Relaxed structures from a DFT study of Ti at the coincidence interface of Ir(111) with Al-terminated α-Al2O3(0001)

They can include metastable forms and reference structures, such as a clean host or a free molecule. Learned potentials proposed many of the starting structures, and made any amorphous part.

A periodic cell (Al32Ir71O48Ti), relaxed in r2SCAN with the first 28 atoms held:
152
Lattice="8.1561 4.7089 0 -8.1561 4.7089 0 0 0 22.6307" pbc="T T T"
O 1.307 0.859 19.34
O 2.683 3.057 19.34
O -2.771 3.213 19.34
O 0.092 3.15 19.34
O 5.385 3.213 19.34
O -1.395 5.411 19.34
O 6.761 5.411 19.34
O -3.987 5.504 19.34
O 4.17 5.504 19.34
O 1.307 5.568 19.34
O 2.683 7.766 19.34
O 0.092 7.859 19.34
Al -1.358 2.355 19.855
Al -5.436 4.71 19.855
Al 2.72 4.71 19.855
Al -1.358 7.064 19.855
Ir 1.306 0.819 21.893
Ir 2.718 3.076 21.893
Ir -2.772 3.174 21.893
Ir 0.058 3.17 21.893
Ir 5.384 3.174 21.893
Ir -1.36 5.43 21.893
Ir 6.796 5.43 21.893
Ir -4.02 5.525 21.893
Ir 1.306 5.528 21.893
Ir 4.136 5.525 21.893
Ir 2.718 7.785 21.893
Ir 0.058 7.879 21.893
Ir -1.357 2.353 1.435
Ir -5.438 4.708 1.435
Ir 2.72 4.709 1.439
Ir -1.359 7.065 1.435
Ir 0.001 0 1.481
Ir -4.079 2.356 1.48
Ir 1.357 2.354 1.474
Ir -2.718 4.71 1.478
Ir 0.001 4.706 1.48
Ir 5.44 4.708 1.474
Ir -4.074 7.064 1.48
Ir 1.361 7.067 1.474
Ir -2.725 1.576 3.645
Ir -5.428 6.282 3.646
Ir 0 6.27 3.646
Ir 0 1.569 3.666
Ir -6.797 3.926 3.665
Ir -4.081 3.929 3.663
Ir -1.359 3.918 3.663
Ir 1.363 3.919 3.662
Ir 4.083 3.93 3.663
Ir -2.712 6.281 3.663
Ir 2.715 6.279 3.663
Ir -1.356 8.633 3.665
Ir -1.351 0.782 5.9
Ir 1.355 0.783 5.9
Ir -5.442 3.144 5.907
Ir -2.715 3.141 5.909
Ir 0.001 3.133 5.907
Ir 2.72 3.14 5.908
Ir 5.447 3.144 5.908
Ir -4.077 5.495 5.909
Ir -1.358 5.495 5.908
Ir 1.363 5.497 5.909
Ir 4.08 5.494 5.909
Ir 0.002 7.857 5.9
Ir -1.341 2.33 8.089
Ir 1.345 2.331 8.086
Ir -4.075 2.357 8.12
Ir 4.081 2.357 8.121
Ir -5.465 4.709 8.089
Ir -2.716 4.71 8.09
Ir 0.004 4.711 8.119
Ir 2.721 4.711 8.091
Ir 5.471 4.71 8.085
Ir -1.342 7.091 8.088
Ir 1.348 7.092 8.087
Ti 0.003 0.002 8.182
Ir -2.652 1.532 10.301
Ir 2.653 1.533 10.298
Ir 0.004 1.641 10.298
Ir -6.734 3.889 10.298
Ir -1.421 3.897 10.293
Ir 1.422 3.894 10.294
Ir 6.736 3.89 10.297
Ir -4.068 3.992 10.295
Ir 4.078 3.992 10.295
Ir -2.662 6.241 10.295
Ir 2.662 6.242 10.293
Ir 0.004 6.354 10.301
Al 0.001 0.001 12.342
Al -4.077 2.356 12.329
Al 4.079 2.355 12.329
Al 0.002 4.709 12.329
O 2.63 1.56 12.842
O 1.415 3.849 12.84
O -1.449 3.912 12.838
O -4.042 4.01 12.839
O 4.117 4.009 12.839
O -2.661 6.207 12.838
O 5.493 6.206 12.84
O 2.628 6.27 12.839
O 0.037 6.363 12.841
O 0.039 1.651 12.854
O 6.709 3.917 12.854
O 1.411 8.561 12.854
Al 2.72 4.71 13.745
Al -1.358 2.355 13.75
Al -5.436 4.71 13.751
Al -1.358 7.064 13.75
Al 1.36 2.355 14.013
Al -2.717 4.71 14.008
Al 5.439 4.709 14.013
Al 1.36 7.065 14.013
O -1.366 0.895 14.998
O -2.621 3.092 14.992
O -0.09 3.082 14.995
O -5.441 3.248 14.995
O 2.714 3.249 14.992
O -6.697 5.446 14.998
O -4.167 5.435 14.992
O 1.458 5.445 14.992
O 3.988 5.435 14.992
O -1.365 5.602 14.992
O -2.622 7.799 14.995
O -0.09 7.787 14.998
Al -4.076 2.355 15.85
Al 4.079 2.354 15.85
Al 0.001 4.71 15.849
Al 0.001 0.001 15.85
Al -1.358 2.355 16.335
Al -5.436 4.709 16.336
Al 2.72 4.71 16.333
Al -1.358 7.064 16.335
O 0.008 1.462 17.189
O 2.811 1.631 17.188
O -4.07 3.816 17.188
O 4.085 3.816 17.188
O -1.268 3.985 17.188
O 1.263 3.974 17.188
O 6.889 3.985 17.189
O 0.007 6.17 17.188
O -2.815 6.328 17.188
O 2.811 6.339 17.188
O 5.341 6.329 17.188
O 1.263 8.682 17.189
Al 1.36 2.356 18.173
Al -2.718 4.71 18.173
Al 5.438 4.709 18.173
Al 1.361 7.064 18.173
Al 0.001 0.001 18.435
Al -4.077 2.355 18.435
Al 4.08 2.355 18.435
Al 0.001 4.709 18.435

A periodic cell (Al32Ir71O48Ti), relaxed in r2SCAN with the first 28 atoms held:
152
Lattice="8.1561 4.7089 0 -8.1561 4.7089 0 0 0 22.6307" pbc="T T T"
O 1.307 0.859 19.34
O 2.683 3.057 19.34
O -2.771 3.213 19.34
O 0.092 3.15 19.34
O 5.385 3.213 19.34
O -1.395 5.411 19.34
O 6.761 5.411 19.34
O -3.987 5.504 19.34
O 4.17 5.504 19.34
O 1.307 5.568 19.34
O 2.683 7.766 19.34
O 0.092 7.859 19.34
Al -1.358 2.355 19.855
Al -5.436 4.71 19.855
Al 2.72 4.71 19.855
Al -1.358 7.064 19.855
Ir 1.306 0.819 21.893
Ir 2.718 3.076 21.893
Ir -2.772 3.174 21.893
Ir 0.058 3.17 21.893
Ir 5.384 3.174 21.893
Ir -1.36 5.43 21.893
Ir 6.796 5.43 21.893
Ir -4.02 5.525 21.893
Ir 1.306 5.528 21.893
Ir 4.136 5.525 21.893
Ir 2.718 7.785 21.893
Ir 0.058 7.879 21.893
Ir -1.357 2.354 1.435
Ir -5.437 4.711 1.435
Ir 2.717 4.708 1.435
Ir -1.359 7.064 1.438
Ir 0.001 0.003 1.47
Ir -4.077 2.355 1.474
Ir 1.36 2.355 1.485
Ir -2.721 4.711 1.483
Ir 0.004 4.708 1.47
Ir 5.44 4.712 1.483
Ir -4.079 7.061 1.47
Ir 1.36 7.062 1.483
Ir -1.366 3.928 3.644
Ir 4.086 3.93 3.645
Ir 1.361 8.625 3.644
Ir -2.713 1.574 3.663
Ir 0.003 1.573 3.667
Ir 2.717 1.57 3.667
Ir -4.082 3.927 3.663
Ir 1.361 3.922 3.666
Ir -2.721 6.283 3.662
Ir 0 6.274 3.662
Ir 2.722 6.273 3.662
Ir -1.352 8.635 3.662
Ir -1.35 0.789 5.908
Ir 1.361 0.792 5.903
Ir -5.434 3.14 5.906
Ir -2.718 3.14 5.907
Ir 0.008 3.139 5.903
Ir 2.716 3.136 5.903
Ir 5.439 3.139 5.907
Ir -4.083 5.5 5.907
Ir -1.355 5.495 5.906
Ir 1.361 5.487 5.908
Ir 4.08 5.496 5.907
Ir 0 7.85 5.907
Ir 0.018 0.025 8.12
Ir -4.075 2.357 8.123
Ir -1.327 2.356 8.087
Ir 4.054 2.355 8.121
Ir -5.449 4.737 8.088
Ir -2.716 4.71 8.085
Ir 0.017 4.687 8.122
Ir 2.705 4.686 8.087
Ir 5.439 4.711 8.086
Ir -1.357 7.064 8.088
Ir 1.363 7.065 8.085
Ti 1.362 2.356 8.15
Ir 0.001 1.625 10.287
Ir -6.746 3.908 10.295
Ir -1.398 3.89 10.293
Ir 1.409 3.899 10.288
Ir 6.736 3.891 10.295
Ir -4.067 3.975 10.293
Ir 4.071 3.976 10.295
Ir -2.657 6.243 10.297
Ir 5.48 6.247 10.294
Ir -5.483 6.251 10.285
Ir 0.004 6.35 10.297
Ir 2.671 6.261 10.291
Al 0.005 0.002 12.337
Al -4.077 2.355 12.336
Al 4.077 2.358 12.337
Al 0 4.706 12.337
O -1.451 3.914 12.846
O 6.706 3.915 12.835
O -4.042 4.012 12.837
O 4.116 4.011 12.846
O -2.663 6.205 12.835
O 5.496 6.206 12.838
O 2.627 6.266 12.84
O 0.038 6.364 12.834
O 1.417 8.559 12.845
O 2.629 1.565 12.851
O 0.042 1.652 12.852
O 1.411 3.849 12.851
Al -5.436 4.712 13.75
Al -1.358 7.064 13.744
Al -1.356 2.354 13.75
Al 2.718 4.709 13.751
Al 1.361 2.355 14.017
Al -2.717 4.709 14.01
Al 5.438 4.71 14.011
Al 1.362 7.065 14.01
O -1.366 0.893 14.994
O -2.622 3.09 14.993
O -0.091 3.08 14.999
O -5.441 3.248 14.993
O 2.714 3.25 14.999
O -6.697 5.444 14.999
O -4.166 5.434 14.994
O 1.457 5.447 14.994
O 3.988 5.436 14.994
O -1.363 5.604 14.991
O -2.62 7.799 14.991
O -0.09 7.79 14.99
Al 0.001 0 15.85
Al -4.077 2.355 15.85
Al 4.08 2.355 15.85
Al 0.001 4.711 15.85
Al -1.358 2.356 16.335
Al -5.437 4.71 16.335
Al 2.72 4.709 16.336
Al -1.358 7.064 16.333
O 0.007 1.461 17.189
O 2.811 1.63 17.189
O -4.071 3.816 17.188
O 4.087 3.816 17.189
O -1.268 3.986 17.189
O 1.263 3.974 17.189
O 6.889 3.984 17.187
O 0.007 6.171 17.187
O -2.815 6.329 17.187
O 2.811 6.339 17.189
O 5.341 6.328 17.188
O 1.263 8.681 17.189
Al 1.361 2.355 18.172
Al -2.718 4.71 18.173
Al 5.439 4.71 18.173
Al 1.361 7.064 18.173
Al 0.001 0.001 18.435
Al -4.077 2.355 18.435
Al 4.079 2.355 18.435
Al 0.001 4.71 18.435

A periodic cell (Al32Ir71O48Ti), relaxed in r2SCAN with the first 28 atoms held:
152
Lattice="8.1561 4.7089 0 -8.1561 4.7089 0 0 0 22.6307" pbc="T T T"
O 1.307 0.859 19.34
O 2.683 3.057 19.34
O -2.771 3.213 19.34
O 0.092 3.15 19.34
O 5.385 3.213 19.34
O -1.395 5.411 19.34
O 6.761 5.411 19.34
O -3.987 5.504 19.34
O 4.17 5.504 19.34
O 1.307 5.568 19.34
O 2.683 7.766 19.34
O 0.092 7.859 19.34
Al -1.358 2.355 19.855
Al -5.436 4.71 19.855
Al 2.72 4.71 19.855
Al -1.358 7.064 19.855
Ir 1.306 0.819 21.893
Ir 2.718 3.076 21.893
Ir -2.772 3.174 21.893
Ir 0.058 3.17 21.893
Ir 5.384 3.174 21.893
Ir -1.36 5.43 21.893
Ir 6.796 5.43 21.893
Ir -4.02 5.525 21.893
Ir 1.306 5.528 21.893
Ir 4.136 5.525 21.893
Ir 2.718 7.785 21.893
Ir 0.058 7.879 21.893
Ir -1.359 2.354 1.448
Ir -5.437 4.709 1.446
Ir 2.72 4.709 1.446
Ir -1.359 7.063 1.446
Ir 0.002 0.003 1.47
Ir -4.075 2.353 1.47
Ir 1.358 2.353 1.474
Ir 4.079 2.355 1.474
Ir -2.715 4.709 1.474
Ir -0.002 4.708 1.47
Ir 5.437 4.713 1.474
Ir 1.36 7.064 1.477
Ir -4.087 3.93 3.644
Ir 1.37 3.93 3.644
Ir -1.357 8.622 3.644
Ir -2.715 1.572 3.666
Ir -0.002 1.572 3.666
Ir 2.717 1.573 3.662
Ir -6.801 3.927 3.662
Ir -1.358 3.921 3.666
Ir 4.084 3.927 3.663
Ir -2.719 6.274 3.662
Ir 0.002 6.275 3.662
Ir 2.725 6.282 3.662
Ir -1.356 0.791 5.902
Ir 1.355 0.79 5.908
Ir -5.435 3.138 5.906
Ir -2.712 3.138 5.902
Ir -0.004 3.138 5.902
Ir 2.721 3.139 5.906
Ir 5.439 3.14 5.907
Ir -4.075 5.496 5.906
Ir -1.356 5.486 5.907
Ir 1.361 5.495 5.907
Ir 4.087 5.5 5.908
Ir 0.003 7.851 5.906
Ir -0.011 0.026 8.123
Ir -4.047 2.357 8.121
Ti -1.357 2.356 8.149
Ir 1.332 2.353 8.084
Ir 4.081 2.356 8.122
Ir -5.433 4.711 8.088
Ir -2.699 4.685 8.085
Ir -0.012 4.687 8.121
Ir 2.721 4.709 8.089
Ir 5.455 4.737 8.084
Ir -1.357 7.065 8.088
Ir 1.361 7.065 8.085
Ir 0.007 1.623 10.286
Ir -6.735 3.888 10.297
Ir -1.406 3.902 10.284
Ir 1.398 3.889 10.295
Ir 6.747 3.91 10.294
Ir -4.063 3.975 10.295
Ir 4.076 3.977 10.293
Ir -5.479 6.25 10.291
Ir 2.658 6.245 10.295
Ir 5.482 6.249 10.285
Ir -2.671 6.258 10.293
Ir 0.004 6.35 10.297
Al -0.002 0.003 12.337
Al -4.073 2.356 12.338
Al 4.079 2.355 12.335
Al 0.001 4.707 12.338
O 2.627 1.56 12.84
O 1.416 3.85 12.845
O 6.706 3.914 12.845
O -4.04 4.01 12.845
O 4.116 4.011 12.838
O -2.661 6.204 12.837
O 2.629 6.268 12.836
O 0.036 6.364 12.836
O 1.417 8.561 12.835
O 0.035 1.653 12.853
O -1.446 3.913 12.853
O 5.493 6.209 12.854
Al -5.436 4.71 13.748
Al 2.721 4.709 13.748
Al -1.359 7.064 13.747
Al -1.358 2.356 13.757
Al 1.359 2.355 14.013
Al -2.716 4.708 14.012
Al 5.439 4.712 14.013
Al 1.361 7.064 14.008
O -1.365 0.893 15.001
O -2.62 3.093 15.001
O -0.088 3.08 15.001
O -5.442 3.248 14.991
O 2.715 3.248 14.993
O -6.697 5.444 14.995
O -4.168 5.436 14.993
O 1.457 5.446 14.991
O 3.986 5.435 14.995
O -1.364 5.605 14.994
O -2.621 7.8 14.993
O -0.089 7.79 14.991
Al 0.001 0 15.851
Al -4.077 2.355 15.85
Al 4.079 2.355 15.85
Al 0.002 4.71 15.85
Al -1.358 2.355 16.338
Al -5.436 4.71 16.334
Al 2.72 4.71 16.334
Al -1.358 7.064 16.334
O 0.008 1.461 17.19
O 2.811 1.631 17.188
O -4.072 3.816 17.189
O 4.086 3.816 17.188
O -1.267 3.986 17.19
O 1.264 3.975 17.189
O 6.889 3.984 17.189
O 0.008 6.171 17.188
O -2.815 6.328 17.188
O 2.81 6.339 17.188
O 5.34 6.328 17.19
O 1.263 8.682 17.188
Al 1.361 2.355 18.173
Al -2.717 4.71 18.173
Al 5.438 4.709 18.173
Al 1.361 7.064 18.172
Al 0.002 0.001 18.436
Al -4.077 2.355 18.436
Al 4.079 2.355 18.435
Al 0.001 4.71 18.436

A periodic cell (Al32Ir71O48Ti), relaxed in r2SCAN with the first 28 atoms held:
152
Lattice="8.1561 4.7089 0 -8.1561 4.7089 0 0 0 22.6307" pbc="T T T"
O 1.307 0.859 19.34
O 2.683 3.057 19.34
O -2.771 3.213 19.34
O 0.092 3.15 19.34
O 5.385 3.213 19.34
O -1.395 5.411 19.34
O 6.761 5.411 19.34
O -3.987 5.504 19.34
O 4.17 5.504 19.34
O 1.307 5.568 19.34
O 2.683 7.766 19.34
O 0.092 7.859 19.34
Al -1.358 2.355 19.855
Al -5.436 4.71 19.855
Al 2.72 4.71 19.855
Al -1.358 7.064 19.855
Ir 1.306 0.819 21.893
Ir 2.718 3.076 21.893
Ir -2.772 3.174 21.893
Ir 0.058 3.17 21.893
Ir 5.384 3.174 21.893
Ir -1.36 5.43 21.893
Ir 6.796 5.43 21.893
Ir -4.02 5.525 21.893
Ir 1.306 5.528 21.893
Ir 4.136 5.525 21.893
Ir 2.718 7.785 21.893
Ir 0.058 7.879 21.893
Ir -1.365 2.348 1.435
Ir -5.445 4.706 1.435
Ir 2.712 4.707 1.442
Ir -1.367 7.057 1.435
Ir 1.355 2.347 1.475
Ir -2.723 4.702 1.481
Ir -0.007 4.702 1.471
Ir 5.43 4.704 1.475
Ir -4.089 7.055 1.472
Ir 1.352 7.059 1.475
Ir 4.07 7.058 1.471
Ir -0.01 9.41 1.479
Ir -0.009 1.562 3.658
Ir -4.091 3.917 3.656
Ir -1.366 3.914 3.66
Ir 1.35 3.914 3.655
Ir 4.066 3.914 3.655
Ir -5.446 6.269 3.667
Ir -2.732 6.272 3.655
Ir -0.01 6.27 3.653
Ir 2.709 6.273 3.661
Ir 5.427 6.273 3.653
Ir -1.371 8.622 3.66
Ir 1.35 8.627 3.657
Ir -2.741 3.13 5.899
Ir -0.023 3.138 5.872
Ir 2.708 3.125 5.905
Ir -6.807 5.484 5.903
Ir -4.093 5.487 5.907
Ir -1.375 5.489 5.898
Ir 1.342 5.476 5.899
Ir 4.069 5.479 5.898
Ir 6.791 5.492 5.897
Ir -2.721 7.844 5.867
Ir -0.002 7.84 5.899
Ir 2.708 7.824 5.873
Ir 1.374 2.322 8.125
Ir -1.371 2.354 8.07
Ir -5.453 4.728 8.134
Ir -2.738 4.698 8.083
Ir -0.02 4.691 8.115
Ir 2.704 4.693 8.08
Ir 5.429 4.688 8.063
Ir -1.378 7.061 8.067
Ir 1.357 7.051 8.072
Ir 4.056 7.051 8.119
Ir -0.01 9.406 8.12
Ir -4.114 7.038 8.162
Ir -0.037 1.587 10.272
Ir -1.414 3.882 10.284
Ir 1.387 3.894 10.275
Ir 4.042 3.927 10.279
Ir -4.082 3.959 10.29
Ir -2.726 6.236 10.285
Ir 2.657 6.244 10.282
Ir 5.439 6.229 10.3
Ir -0.032 6.295 10.3
Ir -1.424 8.593 10.277
Ir 1.36 8.583 10.287
Ti 2.594 1.503 10.46
Al 0.005 4.714 12.339
Al 8.133 4.706 12.33
Al 4.087 7.042 12.338
Al -3.95 7.134 12.383
O 2.684 1.551 12.613
O 1.426 3.85 12.845
O -4.024 4.002 12.813
O 1.416 8.571 12.822
O 0.054 1.648 12.859
O -1.435 3.911 12.86
O 6.707 3.913 12.894
O 4.133 4.043 12.911
O -2.618 6.194 12.891
O 5.504 6.205 12.871
O 2.634 6.275 12.868
O 0.055 6.361 12.871
Al -5.419 4.728 13.697
Al -1.348 2.357 13.758
Al 2.72 4.721 13.769
Al -1.327 7.066 13.786
Al 1.35 2.377 14.01
Al -2.698 4.706 14.018
Al 1.376 7.074 14.016
Al 5.451 4.721 14.054
O -6.677 5.463 14.947
O -1.353 0.905 15.016
O -2.616 3.098 15.003
O -0.083 3.087 15.003
O 2.718 3.232 14.978
O -5.429 3.268 14.983
O 1.467 5.447 15.011
O 3.99 5.44 15.028
O -4.171 5.457 14.952
O -1.353 5.606 15.022
O -2.607 7.804 15.026
O -0.068 7.796 15.011
Al 0.02 0.011 15.85
Al -4.074 2.366 15.857
Al 4.084 2.359 15.856
Al 0.01 4.713 15.863
Al -1.355 2.358 16.345
Al -5.426 4.713 16.315
Al 2.726 4.721 16.348
Al -1.354 7.067 16.355
O 0.019 1.464 17.185
O -2.812 1.624 17.197
O 2.815 1.63 17.178
O -4.066 3.824 17.181
O 4.085 3.816 17.192
O -6.885 3.985 17.177
O -1.262 3.985 17.196
O 1.27 3.975 17.192
O 6.895 3.989 17.196
O 0.013 6.174 17.199
O -2.816 6.326 17.192
O 2.812 6.351 17.194
Al 1.365 2.356 18.175
Al -2.716 4.71 18.177
Al 5.441 4.711 18.178
Al 1.363 7.069 18.177
Al 0.002 0.003 18.436
Al -4.076 2.357 18.439
Al 0.003 4.71 18.442
Al -4.076 7.063 18.439

A periodic cell (Al32Ir72O48Ti), relaxed in r2SCAN with the first 28 atoms held:
153
Lattice="8.1561 4.7089 0 -8.1561 4.7089 0 0 0 22.6307" pbc="T T T"
O 1.307 0.859 19.34
O 2.683 3.057 19.34
O -2.771 3.213 19.34
O 0.092 3.15 19.34
O 5.385 3.213 19.34
O -1.395 5.411 19.34
O 6.761 5.411 19.34
O -3.987 5.504 19.34
O 4.17 5.504 19.34
O 1.307 5.568 19.34
O 2.683 7.766 19.34
O 0.092 7.859 19.34
Al -1.358 2.355 19.855
Al -5.436 4.71 19.855
Al 2.72 4.71 19.855
Al -1.358 7.064 19.855
Ir 1.306 0.819 21.893
Ir 2.718 3.076 21.893
Ir -2.772 3.174 21.893
Ir 0.058 3.17 21.893
Ir 5.384 3.174 21.893
Ir -1.36 5.43 21.893
Ir 6.796 5.43 21.893
Ir -4.02 5.525 21.893
Ir 1.306 5.528 21.893
Ir 4.136 5.525 21.893
Ir 2.718 7.785 21.893
Ir 0.058 7.879 21.893
Ir 0.001 0.001 1.441
Ir -4.077 2.355 1.44
Ir -1.359 2.354 1.409
Ir 1.36 2.355 1.45
Ir 4.08 2.354 1.441
Ir -5.435 4.709 1.409
Ir -2.72 4.711 1.446
Ir 0.002 4.709 1.441
Ir 2.719 4.71 1.409
Ir 5.441 4.711 1.446
Ir -1.358 7.063 1.409
Ir 1.36 7.061 1.446
Ir -2.718 1.573 3.602
Ir 0.001 1.57 3.603
Ir 2.722 1.571 3.603
Ir -6.795 3.926 3.597
Ir -4.078 3.923 3.603
Ir -1.356 3.924 3.598
Ir 1.361 3.926 3.602
Ir 4.079 3.925 3.598
Ir -2.717 6.282 3.6
Ir 0 6.278 3.601
Ir 2.724 6.279 3.603
Ir -1.355 8.632 3.601
Ir -1.355 0.785 5.818
Ir -2.732 3.144 5.805
Ir -0.004 3.147 5.806
Ir 2.731 3.144 5.806
Ir 5.449 3.148 5.801
Ir -6.796 5.486 5.806
Ir -4.075 5.497 5.818
Ir -1.366 5.499 5.802
Ir 1.361 5.495 5.818
Ir 4.092 5.508 5.804
Ir 0.004 7.839 5.801
Ir 2.727 7.834 5.804
Ir -4.076 2.357 8.05
Ir -1.364 2.375 7.958
Ir 1.363 2.357 7.96
Ir 4.104 2.385 7.978
Ir -5.447 4.694 7.958
Ir -2.718 4.706 7.986
Ir -0.033 4.718 7.978
Ir 2.744 4.707 7.958
Ir 5.438 4.715 7.985
Ir -1.357 7.065 7.983
Ir 1.368 7.065 7.986
Ir 0.017 9.385 7.977
Ir -0.09 1.496 10.085
Ir 1.344 4.043 10.086
Ir -5.326 6.237 10.085
Ir -2.707 1.571 10.199
Ir -6.771 3.925 10.185
Ir -4.081 3.933 10.201
Ir -1.369 3.906 10.184
Ir 4.069 3.944 10.185
Ir -2.68 6.274 10.176
Ir -0.011 6.313 10.175
Ir 2.717 6.272 10.2
Ir -1.381 8.607 10.175
Ti 1.361 2.355 11.831
Al -0.01 4.772 12.328
Al -4.017 7.043 12.328
Al -0.048 9.378 12.328
Al -4.076 2.355 12.353
O -1.397 3.908 12.933
O 6.689 3.917 12.929
O -4.049 4.008 12.906
O 4.085 3.967 12.934
O -2.656 6.188 12.928
O 5.497 6.213 12.907
O 2.634 6.261 12.906
O 0.049 6.377 12.928
O 1.395 8.608 12.932
O 0.115 1.583 13.11
O 2.652 1.663 13.11
O 1.315 3.819 13.11
Al -1.379 2.359 13.838
Al -5.429 4.689 13.838
Al 2.734 4.726 13.838
Al -1.358 7.064 13.807
Al -2.71 4.706 14.056
Al 5.432 4.705 14.056
Al 1.36 7.072 14.056
Al 1.361 2.355 14.466
O -1.378 0.899 15.07
O -2.623 3.098 15.055
O -5.447 3.242 15.054
O -4.165 5.42 15.069
O 3.996 5.434 15.055
O 1.468 5.455 15.069
O -1.369 5.606 15.06
O -2.615 7.802 15.06
O -0.09 7.784 15.06
O -0.123 3.084 15.152
O 2.733 3.276 15.152
O -6.685 5.415 15.152
Al -4.077 2.355 15.881
Al -0.005 4.748 15.909
Al -4.041 7.05 15.909
Al -0.029 9.394 15.909
Al -1.373 2.36 16.407
Al -5.433 4.694 16.407
Al 2.731 4.72 16.407
Al -1.358 7.064 16.369
O 0.003 1.459 17.235
O 2.815 1.627 17.235
O -4.066 3.811 17.226
O 4.098 3.82 17.24
O -1.277 3.993 17.239
O 1.263 3.979 17.235
O 6.889 3.981 17.225
O 0.005 6.173 17.225
O -2.811 6.329 17.225
O 2.813 6.345 17.226
O 5.335 6.327 17.226
O 1.261 8.67 17.239
Al 1.361 2.355 18.198
Al -2.718 4.711 18.191
Al 5.44 4.709 18.191
Al 1.36 7.063 18.191
Al -4.077 2.355 18.453
Al 4.08 2.358 18.458
Al -8.153 4.708 18.458
Al -0.001 4.709 18.458

A slab (Al32Ir71O48Ti), relaxed in r2SCAN with the first 28 atoms held:
152
Lattice="8.1561 4.7089 0 -8.1561 4.7089 0 0 0 33.25" pbc="T T F"
O 1.308 0.858 13.185
O 0.092 3.149 13.185
O 2.684 3.057 13.185
O -2.77 3.213 13.185
O 5.386 3.213 13.185
O -1.394 5.411 13.185
O 6.762 5.411 13.185
O -3.986 5.504 13.185
O 4.17 5.504 13.185
O 1.308 5.567 13.185
O 2.684 7.766 13.185
O 0.092 7.858 13.185
Al -1.357 2.355 13.699
Al -5.436 4.709 13.699
Al 2.721 4.709 13.699
Al -1.357 7.064 13.699
Ir 1.307 0.819 15.738
Ir 2.719 3.075 15.738
Ir -2.771 3.173 15.738
Ir 0.058 3.17 15.738
Ir 5.385 3.173 15.738
Ir -1.359 5.43 15.738
Ir 6.797 5.43 15.738
Ir -4.02 5.525 15.738
Ir 1.307 5.528 15.738
Ir 4.136 5.525 15.738
Ir 2.719 7.784 15.738
Ir 0.058 7.879 15.738
Al 0.002 0 6.497
Al -4.076 2.355 6.497
Al 4.08 2.355 6.497
Al 0.002 4.709 6.497
O 2.613 1.553 6.673
O 0.042 1.671 6.673
O 1.43 3.84 6.673
O -1.465 3.908 6.673
O 6.691 3.908 6.673
O -4.037 4.026 6.673
O 4.12 4.026 6.673
O -2.649 6.194 6.673
O 5.508 6.194 6.673
O 2.613 6.262 6.673
O 0.041 6.38 6.673
O 1.43 8.549 6.673
Al -1.357 2.355 7.566
Al -5.435 4.709 7.566
Al 2.721 4.709 7.566
Al -1.357 7.064 7.565
Al 1.361 2.355 7.829
Al -2.717 4.709 7.829
Al 5.439 4.709 7.829
Al 1.361 7.064 7.829
O -1.354 0.888 8.834
O -2.629 3.085 8.834
O -0.089 3.091 8.834
O -5.432 3.243 8.834
O 2.724 3.243 8.834
O -6.707 5.439 8.834
O -4.167 5.445 8.834
O 1.449 5.44 8.834
O 3.989 5.445 8.834
O -1.354 5.597 8.834
O -2.629 7.794 8.834
O -0.089 7.8 8.834
Al 0.002 0 9.714
Al -4.076 2.355 9.714
Al 4.08 2.355 9.714
Al 0.002 4.709 9.714
Al -1.357 2.355 10.163
Al -5.435 4.709 10.163
Al 2.721 4.709 10.163
Al -1.357 7.064 10.163
O 0.007 1.462 11.034
O 2.811 1.628 11.034
O -4.072 3.817 11.034
O 4.085 3.817 11.034
O -1.267 3.982 11.034
O 1.266 3.974 11.034
O 6.89 3.982 11.034
O 0.007 6.171 11.034
O -2.812 6.329 11.034
O 2.812 6.337 11.034
O 5.344 6.329 11.034
O 1.266 8.683 11.034
Al 1.361 2.355 12.015
Al -2.717 4.71 12.015
Al 5.44 4.71 12.015
Al 1.361 7.063 12.015
Al 0.002 0 12.284
Al -4.076 2.355 12.284
Al 0.002 4.709 12.284
Al -4.076 7.064 12.284
Ir 0.001 0.003 17.943
Ir -4.077 2.354 17.948
Ir -1.357 2.353 17.911
Ir -5.437 4.711 17.911
Ir 0.004 4.708 17.943
Ir 2.718 4.708 17.911
Ir -4.079 7.061 17.943
Ir -1.359 7.064 17.915
Ir 1.36 2.355 17.962
Ir -2.72 4.71 17.96
Ir 5.44 4.711 17.96
Ir 1.361 7.061 17.96
Ir -2.715 1.573 20.138
Ir 0.003 1.572 20.14
Ir 2.719 1.57 20.14
Ir -4.08 3.926 20.139
Ir -1.365 3.928 20.122
Ir 1.362 3.923 20.139
Ir 4.087 3.93 20.122
Ir -2.719 6.282 20.138
Ir 0.001 6.276 20.138
Ir 2.722 6.276 20.139
Ir -1.353 8.634 20.139
Ir 1.361 8.625 20.121
Ir -1.347 0.791 22.378
Ir 1.362 0.793 22.376
Ir -5.434 3.141 22.378
Ir -2.716 3.14 22.379
Ir 0.009 3.138 22.376
Ir 2.716 3.136 22.376
Ir 5.44 3.14 22.378
Ir -4.085 5.5 22.378
Ir -1.355 5.495 22.378
Ir 1.362 5.484 22.378
Ir 4.081 5.495 22.379
Ir 0.003 7.85 22.379
Ir 0.02 0.025 24.584
Ir -4.076 2.356 24.574
Ir -1.327 2.358 24.58
Ir 4.052 2.356 24.584
Ir -5.45 4.735 24.581
Ir -2.718 4.713 24.576
Ir 0.017 4.684 24.586
Ir 2.708 4.685 24.58
Ir 5.443 4.712 24.578
Ir -1.356 7.064 24.568
Ir 1.364 7.061 24.576
Ti 1.363 2.357 24.657
Ir -6.794 3.936 26.746
Ir -4.069 3.915 26.737
Ir -1.347 3.919 26.746
Ir 4.071 3.92 26.748
Ir -2.703 6.281 26.737
Ir -0.004 6.292 26.736
Ir 2.729 6.289 26.738
Ir 5.43 6.28 26.738
Ir -1.361 8.624 26.737
Ir 0.021 1.582 26.762
Ir 2.704 1.582 26.762
Ir 1.364 3.905 26.763
